Calculations on intermetallic La<sub>2</sub>Rh (space group Fm-3m, cubic) with r2SCAN yield a V/N of 29.5 Å3/atom. Calculations on O<sub>7</sub>Si<sub>2</sub>SnZr (space group C2, monoclinic) with PBEsol yield an ε(0) of 28.5. Calculations on Ag<sub>2</sub>Al<sub>2</sub>SSe<sub>2</sub>Te (space group P1, triclinic) with DD-r²SCANH yield a calculated bandgap of 2.76 eV. Calculations on the cesium potassium rubidium fluoride CsK<sub>2</sub>Rb<sub>2</sub>F<sub>5</sub> (space group C2/m, monoclinic) (-2% [001] uniaxial strain) with PBEsol yield a calculated smallest valence-to-conduction band gap at the same k-point of 5.795 eV. With optB88-vdW, we obtain for Ir5Pt3 (space group P4/mmm) a density of states within about 0.2 eV of the Fermi energy of 1.369 states/eV per atom. With PBEsol, we obtain for GaAlS2Se (space group Cm) (+2.4% uniaxial strain along [010]) a V/N of 22.7 Å3/atom. With PBEsol, we obtain for the barium platinum iodide Ba<sub>2</sub>PtI (space group P2<sub>1</sub>/m, monoclinic) a bulk modulus of 30 GPa. With rMS-RPBEl, we obtain for Rh3NiGa2 (space group P-3m1) (+0.75% shear strain between [0001] and [11-20]) a magnetic moment of 0.29 μB/atom. With HSE06, we obtain for intermetallic MoPt<sub>3</sub> (space group Pmmn, orthorhombic) ((100)-plane biaxial strain: +1.6%) a softest optical mode frequency at q = 0 (negative if unstable) of 78.96 cm-1. With PBEsol, we obtain for AlBaGeZn<sub>2</sub> (space group I4mm, tetragonal) an E<sub>f</sub> of -0.34 eV/atom. With LDA, we obtain for intermetallic AgPt<sub>3</sub> (space group Pmmm, orthorhombic) (remark: doubtful: it includes the strain energy of another functional's geometry) an E<sub>f</sub> of 0.06 eV/atom. Calculations on the silver cadmium indium sulfide AgCdInS<sub>3</sub> (space group Cm, monoclinic) with PBEsol yield a shear modulus (VRH average) of 16.14 GPa, a Young's modulus (Voigt–Reuss–Hill average) of 44.54 GPa, a Hill-averaged Poisson ratio of 0.380, an aggregate compressional wave velocity V<sub>P</sub> of 4.107 km s⁻¹, an isotropic aggregate V<sub>S</sub> of 1.808 km s⁻¹ and a θ<sub>D</sub> from elastic constants of 210.1 K. Calculations on Mo5Al (space group Cmmm) with PET-MAD-S 1.6 (machine-learned potential) (remark: without LO-TO splitting) yield a highest-frequency Γ mode without LO–TO splitting of 351 cm-1. With r2SCAN, we obtain for BaB2PbO6 (space group R-3) (+3% biaxial strain in the (10-10) plane) a softest optical mode frequency at q = 0 (negative if unstable) of 70.59 cm-1, a mean high-frequency relative permittivity of 3.591 and a long-wavelength index of refraction (isotropic average) of 1.895. With SevenNet-l3i5 (machine-learned potential), we obtain for Fe2Ni3Au (space group P4/mmm) a bulk modulus of 191 GPa. Calculations on PtMn (space group P4/mmm) (+0.75% biaxial strain in the (110) plane) with PET-OMat-S (machine-learned potential) yield a highest phonon frequency at q = 0 for the cell used in the calculation of 228.5 cm-1. With r2SCAN, we obtain for SrCa2Zn2Ga2 (space group R-3m) a V/N of 25.6 Å3/atom. With r²SCAN+D3(BJ), we obtain for the calcium indium tin oxide CaIn<sub>2</sub>SnO<sub>6</sub> (space group R3, rhombohedral) ((10-10)-plane biaxial strain: +0.75%) a calculated bandgap of 2.35 eV. With LDA, we obtain for intermetallic W<sub>2</sub>IrRu (space group P4/mmm, tetragonal) a V/N of 14.4 Å3/atom. Calculations on intermetallic VAu<sub>4</sub> (space group I4/mmm, tetragonal) ((001)-plane biaxial strain: +3%) with r2SCAN yield a cell parameter a of 2.938 angstrom, a unit-cell parameter c of 19.53 angstrom, a density of 16.52 g/cc, an average nearest-neighbor distance of 2.808 angstrom, a shortest Au nearest-neighbour distance of 2.739 angstrom and a d<sub>max</sub> from Au to its first coordination shell of 2.939 angstrom. With r²SCAN-L, we obtain for AgSbSe (space group Pmn2<sub>1</sub>, orthorhombic) a density of states within about 0.2 eV of the Fermi energy of 0.355 states/eV per atom. With r²SCAN+SOC, we obtain for the niobium tungsten ruthenium carbide NbW<sub>2</sub>RuC<sub>4</sub> (space group Cmm2, orthorhombic) an E<sub>f</sub> of -0.12 eV/atom. Calculations on epsilon-Cu<sub>3</sub>Sn (space group Pmmn, orthorhombic) with r²SCAN-L yield a density of states within about 0.2 eV of the Fermi energy of 0.266 states/eV per atom. With r2SCAN, we obtain for half-Heusler PdSbY ((001)-plane biaxial strain: -3.6%) a density of 7.694 g/cc, an average nearest-neighbor distance of 2.815 angstrom, a shortest Pd nearest-neighbour distance of 2.815 angstrom, a d<sub>max</sub> from Pd to its first coordination shell of 2.815 angstrom and a perpendicular strain ε<sub>⊥</sub> along the (001) normal of 3.520 %. Calculations on the aluminum bismuth oxide AlBiO<sub>4</sub> (space group P3<sub>1</sub>21, trigonal) with r²SCAN+D4 yield a calculated bandgap of 1.72 eV. With r2SCAN, we obtain for Cl<sub>5</sub>Fr<sub>2</sub>NbSe (space group I4mm, tetragonal) (+3% [001] uniaxial strain) a V/N of 34.1 Å3/atom. Calculations on the lithium lanthanum sulfide LiLaS<sub>2</sub> (space group I4<sub>1</sub>/amd, tetragonal) (fixed LiYS<sub>2</sub> cell) with HSE06 yield a calculated smallest valence-to-conduction band gap at the same k-point of 2.590 eV. With PBEsol, we obtain for the strontium gold silicide SrAuSi<sub>3</sub> (space group I4mm, tetragonal) a density of states within about 0.2 eV of the Fermi energy of 0.250 states/eV per atom, a ħω_p (directional average) of 5.049 eV, an in-plane Drude plasma frequency of 5.902 eV, a ρ<sub>0λ</sub> averaged over transport directions of 18.35 10⁻¹⁶ Ω m², a product of resistivity and electron mean free path in the ab plane of 13.83 10⁻¹⁶ Ω m² and a c-axis resistivity scaling figure of merit (ρ<sub>0λ</sub>) of 52.97 10⁻¹⁶ Ω m². With HSE06, we obtain for the calcium aluminum niobium oxide Ca<sub>2</sub>AlNbO<sub>6</sub> (space group I4/m, tetragonal) a calculated smallest valence-to-conduction band gap at the same k-point of 4.993 eV. Calculations on the strontium bismuth zirconium oxide SrBi<sub>2</sub>ZrO<sub>6</sub> (space group R3, rhombohedral) (at a pressure of 4 GPa) with HSE12s yield a calculated smallest valence-to-conduction band gap at the same k-point of 4.318 eV. Calculations on Ga4AlSb3As2 (space group Imm2) with SevenNet-0 (machine-learned potential) (remark: without LO-TO splitting) yield a highest-frequency Γ mode without LO–TO splitting of 294 cm-1. Calculations on InGa4AlSb6 (space group P3m1) with HSE06 yield a calculated smallest valence-to-conduction band gap at the same k-point of 0.539 eV.